Calculated properties

- α-cristobalite SiO₂(101) slab with single (Q3) silanols at a coverage of 4.9 nm⁻², V atom (in C4H13N2OV; bonded to 2 N and O, and to O of the surface) of the adsorbed product of the step O-V(NMe2)3* + H2O → O-V(NMe2)2(OH)* + HNMe2 (earlier: V(NMe2)4 binds at O-H and loses NMe2 as HNMe2), adsorbate coverage of 0.61 per nm²: HSE06 ΔSCF on r2SCAN+rVV10 geometries (remark: not checked against measurements; the product may have lower forms; less sure, as electrons probably drifted into a level that the hole pulls down; about the mean of a spin-split line; less sure for a transition metal in a compound) V 2p3/2 binding energy shift vs. gaseous VOCl₃ (reference V bonded to O and 3 Cl) -4.06 eV